Calculated properties

A C atom (in a molecule with no bond to the surface; bonded to N and 3 C; one of 2 alike) of intact adsorbed SiH2(NHtBu)2 on SiO₂(101) (α-cristobalite, single SiOH: 4.9 nm⁻²) (0.61 nm⁻² coverage) was studied in r²SCAN ΔSCF on r²SCAN+rVV10 geometries (remark: not checked against measurements), where its core-level C 1s binding-energy shift (relative to C bonded to N and 3 C in gaseous SiH2(NHtBu)2) equals 0.35 eV, its initial-state part of the C 1s shift (relative to C bonded to N and 3 C in gaseous SiH2(NHtBu)2) equals 0.97 eV and its final-state (screening) part of the C 1s shift (relative to C bonded to N and 3 C in gaseous SiH2(NHtBu)2) equals -0.62 eV.